Computed values

compound	case	theory	remark	stable charge state across the band gap of bixbyite In2O3 [e]
O vacancy near the interface of amorphous Al2O3 on cubic bixbyite In2O3(001)	0.1 Å from interface 1 on the amorphous Al2O3 side	r2SCAN meta-GGA	one site in one model; shallow levels aren't counted; a nearby site is lower; a lower state of another sort isn't counted; a lower structure may be missing	2